diplatinum silicide (I4/mmm), under uniaxial tension along [001], all other stress components relaxed | r²SCAN | lowest phonon frequency (over a small supercell's wavevectors without the translations, negative if imaginary, at 12.5% tensile strain) 1.45 THz | lowest phonon frequency (over a small supercell's wavevectors without the translations, negative if imaginary, at 15% tensile strain) 1.16 THz
molybdenum(IV) sulfide (P6_3/mmc), 2H structure, tensile strain applied along [0001], other strain components free to relax | r2SCAN+rVV10 | lowest phonon frequency (over a small supercell's wavevectors without the translations, negative if imaginary, at 8.8% tensile strain) 0.41 THz
WS2 (P63/mmc), 2H polytype, in tension along [10-10], other stresses relaxed | r2SCAN+rVV10 | lowest phonon frequency (over a small supercell's wavevectors without the translations, negative if imaginary, at 22.5% tensile strain) 0.47 THz
vanadium monocarbide (Fm-3m), under uniaxial tension along [100], all other stress components relaxed | r²SCAN (remark: past the first instability in r2SCAN) | lowest phonon frequency (over a small supercell's wavevectors without the translations, negative if imaginary, at 5% tensile strain) -0.83 THz | lowest phonon frequency (over a small supercell's wavevectors without the translations, negative if imaginary, at 7.5% tensile strain) -3.09 THz | lowest phonon frequency (over a small supercell's wavevectors without the translations, negative if imaginary, at 10% tensile strain) -4.14 THz | lowest phonon frequency (over a small supercell's wavevectors without the translations, negative if imaginary, at 15% tensile strain) -8.65 THz
boron monoarsenide (F-43m), [111] compression with full transverse and shear relaxation | r²SCAN | lowest phonon frequency (over a small supercell's wavevectors without the translations, negative if imaginary, at 22% compressive strain) 3.99 THz
scandium mononitride (Fm-3m), under uniaxial tension along [111], all other stress components relaxed | r²SCAN (remark: past the first instability in r2SCAN) | lowest phonon frequency (over a small supercell's wavevectors without the translations, negative if imaginary, at 10% tensile strain) -4.35 THz | lowest phonon frequency (over a small supercell's wavevectors without the translations, negative if imaginary, at 12.5% tensile strain) -5.74 THz | lowest phonon frequency (over a small supercell's wavevectors without the translations, negative if imaginary, at 20% tensile strain) -6.85 THz | lowest phonon frequency (over a small supercell's wavevectors without the translations, negative if imaginary, at 32.5% tensile strain) -11.04 THz
ruthenium metal (Fm-3m), under uniaxial tension along [211], all other stress components relaxed | r²SCAN (remark: past the first instability in r2SCAN) | lowest phonon frequency (over a small supercell's wavevectors without the translations, negative if imaginary, at 7.5% tensile strain) -2.65 THz | lowest phonon frequency (over a small supercell's wavevectors without the translations, negative if imaginary, at 10% tensile strain) -3.75 THz | lowest phonon frequency (over a small supercell's wavevectors without the translations, negative if imaginary, at 17.5% tensile strain) -5.11 THz
lithium fluoride (Fm-3m), under uniaxial tension along [111], all other stress components relaxed | r²SCAN | lowest phonon frequency (over a small supercell's wavevectors without the translations, negative if imaginary, at 15% tensile strain) 2.38 THz
Al3 Ru2 (I4/mmm), Os2Al3 structure, sheared on the (110) plane in the [1-10] direction, all other stresses zero | r²SCAN | lowest phonon frequency (over a small supercell's wavevectors without the translations, negative if imaginary, at 17.5% shear strain) 2.86 THz
potassium tantalum oxide (Pm-3m), cubic perovskite structure, stretched along [111] with the remaining stresses relaxed to zero | r²SCAN (remark: run without spin, though a magnetic state lies lower at the highest stress; past the first instability in r2SCAN) | lowest phonon frequency (over a small supercell's wavevectors without the translations, negative if imaginary, at 1% tensile strain) -0.76 THz | lowest phonon frequency (over a small supercell's wavevectors without the translations, negative if imaginary, at 2.5% tensile strain) -2.35 THz | lowest phonon frequency (over a small supercell's wavevectors without the translations, negative if imaginary, at 5% tensile strain) -3.95 THz | lowest phonon frequency (over a small supercell's wavevectors without the translations, negative if imaginary, at 10% tensile strain) -6.40 THz | lowest phonon frequency (over a small supercell's wavevectors without the translations, negative if imaginary, at 17.5% tensile strain) -10.32 THz | lowest phonon frequency (over a small supercell's wavevectors without the translations, negative if imaginary, at 27.5% tensile strain) -15.35 THz
scandium trialuminide (Pm-3m), L1₂ structure, shear on (110) along [001], all other stresses relaxed | r²SCAN (remark: past the first instability in r2SCAN) | lowest phonon frequency (over a small supercell's wavevectors without the translations, negative if imaginary, at 24.5% shear strain) -1.92 THz | lowest phonon frequency (over a small supercell's wavevectors without the translations, negative if imaginary, at 28% shear strain) -3.09 THz | lowest phonon frequency (over a small supercell's wavevectors without the translations, negative if imaginary, at 31.5% shear strain) -3.80 THz
table salt (Fm-3m), under uniaxial tension along [111], all other stress components relaxed | r²SCAN (remark: past the first instability in r2SCAN) | lowest phonon frequency (over a small supercell's wavevectors without the translations, negative if imaginary, at 22.5% tensile strain) 1.11 THz | lowest phonon frequency (over a small supercell's wavevectors without the translations, negative if imaginary, at 25% tensile strain) -0.29 THz | lowest phonon frequency (over a small supercell's wavevectors without the translations, negative if imaginary, at 27.5% tensile strain) -1.36 THz | lowest phonon frequency (over a small supercell's wavevectors without the translations, negative if imaginary, at 42.5% tensile strain) -3.96 THz
magnesium difluoride (P4_2/mnm), rutile-type, pulled along [110] with all other stress components at zero | r²SCAN | lowest phonon frequency (over a small supercell's wavevectors without the translations, negative if imaginary, at 7.5% tensile strain) 3.13 THz